DFT results

Task: estimate the DFT (r2SCAN) result for La9In2Sn in No. 123.
Answer: number of 5p electrons per indium atom in filled states 2.2, mean energy of the filled indium 5p states measured from the Fermi level -1.15 eV, number of 5s electrons per tin atom in filled states 1.3, mean energy of the filled tin 5s states measured from the Fermi level -7.09 eV, number of 5p electrons per tin atom in filled states 2.8 and mean energy of the filled tin 5p states measured from the Fermi level -1.87 eV

Q: What does r2SCAN+U give for orthorhombic perovskite SrUO3?
A: The electron effective mass m_n* (density of states) is 1.5 m_e, the conduction band effective density of states N_c at 300 K is 4.7e+19 cm^-3, the energy difference from the first conduction band to the next with the same spin is 0.02 eV, the energy separation to the opposite-spin conduction band minimum is 0.96 eV, the effective mass (holes) is 3.3 m_e and the DOS effective mass m*_DOS (holes) is 1.9 m_e.